DFT results

YNb3N4 (space group R-3m) by r²SCAN -> net spin moment 0.00 μ_B/atom
copper manganese vanadium oxide CuMnVO6 (space group #143) by r²SCAN -> net spin moment 0.11 μ_B/atom
F4H2Mg (space group #58) by r2SCAN+rVV10 -> net spin moment 0.00 μ_B/atom
Sr2Ir2Sn (space group C2/c) by r²SCAN -> net spin moment 0.00 μ_B/atom
Ba-Pd-Pb compound BaPd5Pb3 (space group #63) by r²SCAN -> net spin moment 0.00 μ_B/atom
cesium copper phosphide Cs2CuP (space group #63) by r²SCAN -> net spin moment 0.00 μ_B/atom
TiTcI2Cl6 (space group Cmmm) by r2SCAN+rVV10 -> net spin moment 0.00 μ_B/atom
C3H6P2O3 (space group Pmn21) by r2SCAN+D4 -> net spin moment 0.00 μ_B/atom
α-quartz-type gallium arsenate by GGA-PBE -> net spin moment 0.00 μ_B/atom
potassium sodium telluride K2Na3Te3 (space group #87) by r2SCAN+rVV10 -> net spin moment 0.00 μ_B/atom
Ce-Mn-Cu-Al compound Ce2Mn2Cu6Al9 (space group #166) by r²SCAN -> net spin moment 0.00 μ_B/atom
Cs2Mn5O9 (space group P-3m1) by GGA-PBEsol -> net spin moment 0.00 μ_B/atom
silver gold fluoride AgAuF7 (space group #74) by GGA-PBE -> net spin moment 0.00 μ_B/atom
Tb-Pt-Cd compound TbPt4Cd3 (space group #139) by r²SCAN (remark: 4f moments left out) -> net spin moment 0.00 μ_B/atom
barium nickel niobium oxide Ba2NiNbO6 (space group #225) by r2SCAN+U (remark: the magnetic order is undecided) -> net spin moment 0.10 μ_B/atom
rubidium sodium tin fluoride Rb2NaSnF6 (space group #225) by r²SCAN -> net spin moment 0.00 μ_B/atom
sodium molybdenum selenide Na3MoSe3 (space group #148) by r²SCAN -> net spin moment 0.00 μ_B/atom
iodosyl trifluoride (IOF3) (space group #19) by HSE06+D3 -> net spin moment 0.00 μ_B/atom
lithium silver cadmium oxide LiAgCdO2 (space group #12) by r2SCAN+rVV10 -> net spin moment 0.00 μ_B/atom
Li2Mg2V3F12 (space group P-31m) by r2SCAN+U (remark: the magnetic order is undecided) -> net spin moment 0.16 μ_B/atom
ScC2O4Br3 (space group C2/m) by r²SCAN -> net spin moment 0.00 μ_B/atom
holmium vanadium ruthenium germanide HoVRu5Ge2 (space group #123) by GGA-PBE (remark: 4f moments left out) -> net spin moment 0.00 μ_B/atom
LiBe3CrS5 (space group P3m1) by GGA-PBE -> net spin moment 0.00 μ_B/atom
lithium manganese nitride Li2MnN2 (space group #82) by r2SCAN+rVV10 -> net spin moment 0.20 μ_B/atom
layered LiCrO2 (space group R-3m) by r²SCAN -> net spin moment 0.00 μ_B/atom
sodium calcium gallium nitride NaCaGaN2 (space group #46) by r2SCAN+rVV10 -> net spin moment 0.00 μ_B/atom
rubidium magnesium iron chloride Rb4Mg2FeCl11 (space group #38) by r2SCAN+U+rVV10 -> net spin moment 0.00 μ_B/atom
tetragonal perovskite O3PbV by GGA-PBE -> net spin moment 0.00 μ_B/atom
manganese iron aluminum boride Mn2Fe2AlB4 (space group #71) by r²SCAN -> net spin moment 0.77 μ_B/atom
calcium borohydride (Ca(BH4)2) (space group #8) by r²SCAN -> net spin moment 0.00 μ_B/atom
chromium(II) selenide (CrSe) (space group #129) by LDA (remark: the magnetic order is undecided) -> net spin moment 0.16 μ_B/atom
titanium tin sulfide Ti5Sn2S12 (space group #12) by r2SCAN+rVV10 -> net spin moment 0.00 μ_B/atom